DFT results

[r2SCAN] β-Si3N4 in P63/m, Sb on Si's site, net spin 0 μB at charge +1 and 1 μB at charge 0 (remark: one charge is never the lowest (negative U); such values missed their lab check): spectral width of the emission at T = 0 K (e⁻ capture, initial q = +1) = 0.53 eV, emission FWHM at 0 K for hole capture in charge state 0 = 0.59 eV
[HISS] monoclinic HfO2 in P21/c, substitutional tin on the hafnium site complexed with an oxygen vacancy defect, 3-coordinate O site, mean O–Hf bond length 2.08 Å, spin-only moments 1 μB (charge +1) and 0 μB (charge 0) (remark: one charge is never the lowest (negative U); such values missed their lab check): spectral width of the emission at T = 0 K (e⁻ capture, initial q = +1) = 0.50 eV
[HISS] wurtzite GaN, interstitial rhodium, total magnetic moment 1 μB for q = 0 and 0 μB for q = -1, metastable configuration at q = 0 (remark: such values missed their lab check): emission FWHM at 0 K for hole capture in charge state -1 = 0.31 eV
[HSE06] beta-Ga2O3 in C2/m, oxygen divacancy, 3-fold Ga-coordinated O site (mean distance 1.91 Å) and 3-fold Ga-coordinated O site (mean distance 1.87 Å), total magnetic moment 1 μB for q = +3 and 0 μB for q = +2, metastable configuration for q = +3 (remark: one charge is never the lowest (negative U); the pair isn't bound at some charges; such values missed their lab check): spectral width of the emission at T = 0 K (e⁻ capture, initial q = +3) = 0.52 eV
[HISS] 4H-SiC, substitutional oxygen on the carbon site, C(h) site, total magnetization 0 μ_B (q = +2) and 1 μ_B (q = +1) (remark: such values missed their lab check): emission FWHM at 0 K for hole capture in charge state +1 = 0.40 eV
[DD-r2SCAN] c-Si, cobalt substitutional, total spin moment of 1 μB in the 0 charge state and 2 μB in the -1 charge state (remark: may be a broken-symmetry spin state; such values missed their lab check): spectral width of the emission at T = 0 K (e⁻ capture, initial q = 0) = 0.11 eV, emission FWHM at 0 K for hole capture in charge state -1 = 0.10 eV
[HSE06] alpha-quartz SiO2 in P3221, Ir on Si's site, net spin 0 μB at charge +1 and 1 μB at charge 0, in a metastable form at charge 0 (remark: such values missed their lab check): spectral width of the emission at T = 0 K (e⁻ capture, initial q = +1) = 0.58 eV, emission FWHM at 0 K for hole capture in charge state 0 = 0.56 eV
[HISS] monoclinic ZrO2 in P21/c, S on O's site, on the O site with 3 Zr neighbours at a mean 2.09 Å, net spin 1 μB at charge +5 and 0 μB at charge +4, in a metastable form at charge +4 (remark: it has rearranged away from the named sites; one charge is never the lowest (negative U); an unsure charge correction; such values missed their lab check): spectral width of the emission at T = 0 K (e⁻ capture, initial q = +5) = 0.59 eV